Simulation summary

Compound	Space group	System	Theory	Result
SnGeSeTe	R3m, rhombohedral	at 1 GPa	PET-OMat-S (machine-learned potential)	average lattice thermal conductivity at 300 K 1.928 W/m·K; phonon thermal conductivity perpendicular to the c-axis at 300 K 2.088 W/m·K; c-axis component of the lattice thermal conductivity tensor at 300 K 1.608 W/m·K; average lattice thermal conductivity of the isotopically pure crystal at 300 K 1.951 W/m·K
CuK$_2$RbCsAs$_2$	R3m, rhombohedral	-	TPSS	magnetic moment 0.1 μB/atom